Computed values

compound; space group; theory; result
RbCrSbCl6; C2; r²SCAN+U+rVV10 shifted to the HSE06 gap; "static refractive index n(0) 1.79; ε_∞ 3.20; optical constant n at 589 nm 1.83; long-wavelength birefringence 0.046; optical birefringence at 589 nm 0.051; ν_d 26"
KCdAsBr6; P312; r²SCAN+rVV10 shifted to the HSE06 gap; "static refractive index n(0) 2.08; ε_∞ 4.33; optical constant n at 589 nm 2.19; long-wavelength birefringence 0.031; optical birefringence at 589 nm 0.043; ν_d 12"
CaAg2GaF8; P2/m; r²SCAN shifted to the HSE06 gap; "static refractive index n(0) 2.09; ε_∞ 4.37; optical constant n at 589 nm 1.40; long-wavelength birefringence 1.321; optical birefringence at 589 nm 0.761; energy at which direct absorption first reaches 1 per micrometre 0.97 eV"
AgMgAlCl6; P-31c; r²SCAN shifted to the HSE06 gap; "static refractive index n(0) 1.79; ε_∞ 3.22; optical constant n at 589 nm 1.82; long-wavelength birefringence 0.003; optical birefringence at 589 nm 0.002; ν_d 44"
SrMn2As2; I4/mmm; r²SCAN shifted to the HSE06 gap; "static refractive index n(0) 3.36; ε_∞ 11.3; optical constant n at 589 nm 3.75; long-wavelength birefringence 0.088; optical birefringence at 589 nm 0.399; energy at which direct absorption first reaches 1 per micrometre 1.38 eV"
Cs2Pa3NpO12; R-3m; r²SCAN shifted to the HSE06 gap; "static refractive index n(0) 1.94; ε_∞ 3.75; optical constant n at 589 nm 2.00; long-wavelength birefringence 0.005; optical birefringence at 589 nm 0.005; energy at which direct absorption first reaches 1 per micrometre 3.65 eV"
MgHF; Pmn21; r²SCAN shifted to the HSE06 gap; "static refractive index n(0) 1.56; ε_∞ 2.43; optical constant n at 589 nm 1.58; long-wavelength birefringence 0.079; optical birefringence at 589 nm 0.088; ν_d 43"
CdCl2·H2O; Cmcm; r²SCAN+rVV10 shifted to the HSE06 gap; "static refractive index n(0) 1.76; ε_∞ 3.08; optical constant n at 589 nm 1.78; long-wavelength birefringence 0.039; optical birefringence at 589 nm 0.042; ν_d 39"
AlGeP; P3m1; r²SCAN shifted to the HSE06 gap; "static refractive index n(0) 3.07; ε_∞ 9.40; optical constant n at 589 nm 3.38; long-wavelength birefringence 0.027; optical birefringence at 589 nm 0.001; energy at which direct absorption first reaches 1 per micrometre 1.80 eV"
BaNb(PO4)2; C2/m; r²SCAN shifted to the HSE06 gap; "static refractive index n(0) 1.73; ε_∞ 3.00; optical constant n at 589 nm 1.77; long-wavelength birefringence 0.058; optical birefringence at 589 nm 0.067; energy at which direct absorption first reaches 1 per micrometre 2.91 eV"
SrFeP2O7; P21/c; r²SCAN+U shifted to the HSE06 gap; "static refractive index n(0) 1.66; ε_∞ 2.76; optical constant n at 589 nm 1.68; long-wavelength birefringence 0.010; optical birefringence at 589 nm 0.010; ν_d 65"
CeBrCl2; P21/m; r²SCAN+U shifted to the HSE06 gap; "static refractive index n(0) 1.84; ε_∞ 3.37; optical constant n at 589 nm 1.86; long-wavelength birefringence 0.056; optical birefringence at 589 nm 0.060; ν_d 47"